Simulation summary

- Ni2ScSi2 (I4/mmm, tetragonal): r²SCAN cell length a 3.792 angstrom, c-axis lattice parameter 9.533 angstrom; vs experimental value: a = 3.806, c = 9.579 Å (tetragonal)
- aqueous cleavage of the Si-N bond of Si(SiH3)(NH2)2-NHSiH3 (a cluster model of silicon-rich nitride) by water (helped by H3PO4), 3 additional explicit water molecules, 1 M etchant, associative mechanism: LC-ωPBE-D3(BJ)/SMD//B3LYP-D4 (remark: this method missed its lab check; in ωB97M-V/SMD it lies below a neighboring minimum, so is no barrier from that side) G(TS4) − G(separated reactants) for H transfer at 25 °C -35.0 kJ mol⁻¹